HLE16 gives a sheet of USbAsO6 (Cm) (thickness 1 layer) (remark: doubtful) an electron affinity of 6.6 eV.
r2SCAN gives the (010) facet of AlCs6Sb3 (P2_1/m) (9.7 Å thick film) a surface energy of 0.3 J/m2.
MACE-MPA-0 (machine-learned potential) gives Cu5Ni4Co (C2/m) an energy of formation of 0.0 eV/atom.
PBEsol gives the (001) facet of FeSbSe (P2_1/c) (11.3 Å thick film) a net moment of 0.1 μB/atom.
LDA (VWN) gives Ca6Eu (R-3) a net moment of 1.1 μB/atom.
EAM (force field) gives the (010) facet of Mo3Ti (Cmmm) (11.2 Å thick film) a surface energy of 2.0 J/m2.
r2SCAN+D3(BJ)-ATM+SOC predicts that the (100) surface of Au2Cu2SnSb (I4mm) (6.2 Å film) has a surface energy of 1.0 J/m2.
r2SCAN predicts that neutral cadmium on the mercury site (CdHg) in HgCd2SeTe2 (Cm) (vs. pure elements, 36 atoms/cell) has a defect formation energy of -0.8 eV.
MACE-MPA-0 (machine-learned potential) predicts that the (001) facet of CuZrSi (Pnma) (14.4 Å thick film) has a surface energy of 1.9 J/m2.
r2SCAN predicts that the neutral gallium vacancy (VGa) (4-fold site) in ordered SrAu2In0.5Ga1.5 (P-4m2) (vs. pure elements, 30 atoms/cell) has a defect formation energy of 1.0 eV.
PBEsol predicts that the (001) facet of Ta3Hf2 (C2/m) (11.6 Å thick film) has a surface energy of 2.3 J/m2.
SG4 predicts that scandium-site magnesium (MgSc) (next to 6 Ga, 2 Mn and 6 Sc) in Ga5MnSc6 (Immm) (1 in every 12 substituted) has a density of states within about 0.4 eV of the Fermi level of 0.462 states/eV per atom.